We ran DFT (LDA) on wurtzite AlN with Ca on 8.33% of the cation sites and Si on 8.33% of the cation sites ((0001) film at -1% biaxial strain, one quasi-random Al40Ca4Si4N48 cell) (remark: the same calculation in r2SCAN+rVV10 missed its lab check) and found that its electromechanical coupling factor kt² is 6.4 %. When wurtzite Al0.75Sc0.25N:C,O (2.08% C and 2.08% O on an anion-site basis) (stress-free, one quasi-random Al36Sc12CN46O cell) is calculated with DFT (LDA) (remark: the same calculation in r2SCAN+rVV10 missed its lab check), the electromechanical coupling factor kt² is 21.0 %. We ran DFT-PBEsol on wurtzite GaN with Be on 18.8% of the cation sites and compensating vacancies on 6.25% of the N sites (stress-free, one quasi-random Ga39Be9N45 cell) (remark: not checked against measurements) and found that its electromechanical coupling factor kt² is 1.6 %. When wurtzite GaN with Mg on 12.5% of the cation sites and Mo on 4.17% of the cation sites (stress-free, one quasi-random Ga40Mg6Mo2N48 cell) is calculated with DFT-r2SCAN (remark: not checked against measurements), the electromechanical coupling factor kt² is 2.2 %. We ran r²SCAN+rVV10 on Mg-doped wurtzite BeO with Mg on 50% of cation sites (stress-free, one quasi-random Be24Mg24O48 cell) (remark: not checked against measurements) and found that its electromechanical coupling factor kt² is 23.7 %. We ran r²SCAN+rVV10 on In-doped wurtzite GaN with In on 33.3% of cation sites ((0001) film at 0% biaxial strain, one quasi-random Ga32In16N48 cell) (remark: not checked against measurements) and found that its electromechanical coupling factor kt² is 2.7 %. When Ca and Hf co-doped wurtzite AlN (8.33% and 8.33% of cation sites, respectively) (stress-free, one quasi-random Al40Ca4Hf4N48 cell) is calculated with DFT-HSE06 (remark: the same calculation in r2SCAN+rVV10 missed its lab check), the electromechanical coupling factor kt² is 9.9 %. When w-ZnO with 4.17% Ga and 2.08% compensating vacancies on the cation sublattice (stress-free, one quasi-random Zn45Ga2O48 cell) is calculated with DFT (LDA) (remark: not checked against measurements), the electromechanical coupling factor kt² is 7.2 %. When Ca and Hf co-doped wurtzite Al0.75Sc0.25N (8.33% and 8.33% of cation sites, respectively) (stress-free, one quasi-random Al28Sc12Hf4Ca4N48 cell) is calculated with DFT (LDA) (remark: the same calculation in r2SCAN+rVV10 missed its lab check), the electromechanical coupling factor kt² is 28.9 %. We ran DFT (LDA) on wurtzite AlN with Sr on 4.17% of the cation sites and Hf on 4.17% of the cation sites (stress-free, one quasi-random Al44Sr2Hf2N48 cell) (remark: the same calculation in r2SCAN+rVV10 missed its lab check) and found that its electromechanical coupling factor kt² is 9.7 %. When Mg and Zr co-doped wurtzite AlN (16.7% and 16.7% of cation sites, respectively) ((0001) film at +3% biaxial strain, one quasi-random Al32Mg8Zr8N48 cell) is calculated with DFT-r2SCAN (remark: the same calculation in r2SCAN+rVV10 missed its lab check), the electromechanical coupling factor kt² is 33.4 %. When wurtzite GaN with Ca on 25% of the cation sites and Ta on 12.5% of the cation sites (stress-free, one quasi-random Ga30Ca12Ta6N48 cell) is calculated with DFT-HSE06 (remark: not checked against measurements; functionals disagree widely), the electromechanical coupling factor kt² is 0.0 %.